amorphous In-Ga-Zn oxide (In:Ga:Zn = 1:1:4), O atom (bonded to 1 In and 3 Zn; 3.52 Å from the defect) at an O vacancy (charge +2; the missing O was bonded to 1 In and 3 Zn; nearest metals In at 2.0 Å, Zn at 2.4 Å, Zn at 2.4 Å, Zn at 2.5 Å and Zn at 3.1 Å) by r²SCAN (remark: such values missed their lab check; a learned potential made the glass) → nuclear quadrupole coupling constant C_Q of ¹⁷O 1.35 MHz, electric-field-gradient (EFG) asymmetry η 0.89
protolytic elimination of HF from HfF$_{4}$ + CH$_{3}$OH to form Hf(CH$_{3}$O)F$_{3}$ in the gas phase by ωB97M-V//ωB97X-D3(BJ) (remark: this method missed its lab check on transition metals' reaction enthalpies) → molar reaction enthalpy Δ$_{r}$H at T = 298 K 29.8 kJ mol⁻¹, Gibbs free energy of reaction at 100 °C and 1 bar 32.0 kJ mol⁻¹, Gibbs free energy of reaction at 200 °C and 1 bar 33.3 kJ mol⁻¹, Gibbs free energy of reaction at 300 °C and 1 bar 34.5 kJ mol⁻¹, Gibbs free energy of reaction at 400 °C and 1 bar 35.8 kJ mol⁻¹